First-principles data

* reaction Ti(CH3NCH2)(N(CH3)2)Cl2* → Ti(N(CH3)2)Cl2* + CH3NCH2* on Si-terminated C54-TiSi2(111): r²SCAN+rVV10//rev-vdW-DF2 (remark: the same calculation in rev-vdW-DF2 missed its lab check; only an estimate, as no saddle converged) energy barrier for the surface reaction from the adsorbed initial state 0.89 eV
* amorphous In-Ga oxide (In:Ga = 1:5), O vacancy (charge +1; the missing O was bonded to 3 Ga; nearest metals Ga at 1.7 Å, Ga at 1.9 Å, Ga at 2.2 Å, Ga at 3.4 Å and Ga at 3.5 Å): HSE06 hybrid DFT (remark: not checked against measurements; a learned potential made the glass) E(q) − [E(q+1) + E(q−1)]/2 (positive means charge state q is never stable) 1.13 eV
* monolayer GeS (SnS type), at +4% strain along the armchair axis with the other axis held, in a form with the cell's two metals shifted opposite ways, on the polar form's lattice: r²SCAN+rVV10 (remark: not checked against measurements) total energy minus that of the polar form 255.87 meV per 4-atom cell
* amorphous HfF₄ model, reaction Hf* + 4 F* + 2 Ga(NMe2)3(g) → Hf vacancy + HfF2(NMe2)2(g) + 2 GaF(NMe2)2(g) at a top Hf atom (originally bonded to 6 F), lateral cell area of 1.39 nm²: ωB97M-V//r²SCAN+rVV10 (remark: r2SCAN+rVV10 missed its lab check on which materials etch; one site of one small amorphous model) net reaction energy per atom removed 3.91 eV
* diamond (C), Alᵢ, 1 × 10²⁰ cm⁻³ defects in the +2 charge state, 1 unpaired electron each, excluding scattering by free carriers: HSE06 (partly with r²SCAN force constants) + T-matrix and Boltzmann transport (remark: the same calculation in r2SCAN missed its lab check on dopants that give free carriers; leaves out scattering by the defect's spin or reorientation; from a small supercell, whose images affect the defect strongly) lattice thermal conductivity at 300 K with defect scattering from force-constant changes only (defect mass neglected) 808 W/m·K
* heavily doped SiGe (F-43m) with 3.7% substitution of Si by Bi ([Bi] = 8.7×10²⁰ cm⁻³), periodically doped ordered alloy, neutral impurities, r2SCAN cell parameters from before doping, excluding SOC: r2SCAN meta-GGA (remark: not checked against measurements) number of conduction electrons per impurity atom 1
* near-interface H_i at the GaN(0001)/pseudomorphic Al₀.₂₅Ga₀.₇₅N interface, 2.5 Å inside GaN from interface 2, where its N face (0001̄) meets Al₀.₂₅Ga₀.₇₅N, charge +1 geometry bonded to 1 N, charge -1 geometry bonded to 3 Ga: HSE06 hybrid DFT (remark: one site in one model; a metastable level; this method missed its lab check) energy of the 0/-1 transition level relative to the valence-band edge of GaN 2.01 eV, thermodynamic transition level (0/-1), energy below the conduction band edge of GaN 1.20 eV, energy of the 0/-1 transition level relative to the valence-band edge of Al₀.₂₅Ga₀.₇₅N 2.19 eV, thermodynamic transition level (0/-1), energy below the conduction band edge of Al₀.₂₅Ga₀.₇₅N 1.52 eV
* sapphire (Al₂O₃), Sb_Al, charge +1, spin 1/2, about C3 symmetry, nucleus: Al with 6 O at 1.83 to 2.03 Å, 2.86 Å from the atom with the most spin: PBEsol on HSE06 geometries (remark: this charge is never the stable one; the isotropic part lacks core polarization) a_iso(²⁷Al) -2.50 MHz, b(²⁷Al) = (A∥ − A_iso)/2 0.33 MHz
* a-InGaZnO (In:Ga:Zn = 2:1:1), Zn atom (bonded to 4 O; 3.47 Å from the defect) at an O vacancy holding one H (charge +1; as H on metal; the missing O was bonded to 3 In and 1 Zn; nearest metals In at 1.9 Å, In at 2.2 Å, In at 2.3 Å, Ga at 3.5 Å and Zn at 3.5 Å): HSE06 on r²SCAN geometries (remark: such values missed their lab check; a learned potential made the glass; includes a lasting rearrangement of the glass) ⁶⁷Zn NQCC (C_Q) 26.6 MHz
* the gas-phase dissociation InCl(NEtMe)⁻ → In(NEtMe) + Cl⁻: ωB97M-V//ωB97X-D3(BJ) (remark: not checked against measurements) ΔE of dissociation at 0 K 1.38 eV
* monoclinic ZrO2 (P21/c), As on O's site, charge 0, spin 1/2, on the O site with 3 Zr at a mean 2.09 Å, about C1 symmetry, nucleus: As with 4 Zr at 2.49 to 2.83 Å and 3 O at 2.60 to 2.81 Å, part of the defect and with the most spin: HSE06 hybrid DFT (remark: this charge is never the stable one; the isotropic part lacks core polarization; in a test radical the isotropic part was over 25% off the all-electron value) A_iso(⁷⁵As) 23.0 MHz, b(⁷⁵As) (anisotropic hf term, A∥ = a + 2b) 222 MHz
* antiparallel bilayer ZrSe₂ with AbC AcB stacking, stacking listed bottom to top, anions in uppercase, symmetric dual-gate doping, electronic temperature 300 K, fixed atomic positions: r²SCAN+rVV10 (remark: not checked against measurements) fraction of holes in layer 1 from the bottom at p = 3×10¹³ cm⁻² 0.55, fraction of holes in layer 2 from the bottom at p = 3×10¹³ cm⁻² 0.45, fraction of holes in layer 1 from the bottom at p = 1×10¹³ cm⁻² 0.62, fraction of holes in layer 2 from the bottom at p = 1×10¹³ cm⁻² 0.38, fraction of holes in layer 1 from the bottom at p = 0.3×10¹³ cm⁻² 0.70, fraction of holes in layer 2 from the bottom at p = 0.3×10¹³ cm⁻² 0.30
* LiNbO3 (R3c), LiNbO3-type structure, in shear on (01-12) along [01-1-1], other stresses relaxed: r2SCAN meta-GGA (remark: not checked against measurements; the functionals may not fail in the same way) γ_eng at τ_peak 15.8 %
* single gas-phase pair of neutral Ge and In atoms, lowest electronic state found, head-on collision, vs. center-of-mass energy: scalar-relativistic ωB97M-V (remark: not checked against measurements) r_min at 1 eV 1.991 angstrom, r_min at 3 eV 1.860 angstrom, r_min at 10 eV 1.634 angstrom, r_min at 30 eV 1.389 angstrom, r_min at 100 eV 1.120 angstrom, r_min at 300 eV 0.890 angstrom
* Sn(NMe2)4 adsorbed on hydroxylated bixbyite Y2O3(111), with 3.1 bridging OH per nm², coverage 0.52 per nm², intact: r²SCAN+rVV10 shortest bond from adsorbate N to surface Y 2.58 angstrom, shortest bond from adsorbate Sn to surface O 2.15 angstrom, largest adsorption-induced change in Sn-N bond length 0.104 angstrom, largest adsorption-induced change in C-N bond length 0.025 angstrom, largest adsorption-induced change in C-H bond length 0.010 angstrom
* cristobalite-like GeSe₂ (I4̄2d, no. 122), C_Ge: DD-RSH-CAM (remark: a further charge may be stable; the carriers may be the host's own) q_min (lowest stable charge state) -2 e